DFT results

## Ti5RhPd4 (P4/mmm), (101) surface, 8.4 Å film
PET-OMat-S (machine-learned potential) results
surface energy: 1.88 J/m2

## (110) ordered In0.6Ga0.4Te surface (I4/mmm), film 9.1 angstroms in thickness
HSE12 results
remark: doubtful: it includes the strain energy of another functional's geometry
surface energy: 0.22 J/m2

## (100) Sc2Se2Te surface (Immm), film 5.9 angstroms in thickness
GGA-PBEsol results
surface energy: 0.97 J/m2

## Mg2PbS3 (P-3m1), (11-20) surface, 9.5 Å film
GGA-PBEsol results
surface energy: 0.75 J/m2